Computed values

sphalerite-structure Al₀.₈₃Sc₀.₁₇N:La (2.08 at.% of cations), stress-free, one quasi-random Al39Sc8LaN48 cell
functional: HSE06 on r2SCAN+rVV10 geometries
remark: not checked against measurements
highest filled level relative to the wurtzite phase's (aligned at the anions): 0.09 eV
lowest empty level relative to the wurtzite phase's (aligned at the anions): -0.77 eV

amorphous Ga-Zn mixed oxide with a molar Ga-to-Zn ratio of 2:1, Ga atom (bonded to 4 O; 3.99 Å from the defect) at interstitial H (charge -1; as H on metal; nearest metals Ga at 1.6 Å, Ga at 1.9 Å, Ga at 2.6 Å, Zn at 2.7 Å and Zn at 3.2 Å)
functional: HSE06 on r2SCAN geometries
remark: such values missed their lab check; a learned potential made the glass; usually not the lowest form at this charge
quadrupole coupling C_Q of ⁷¹Ga: -14.5 MHz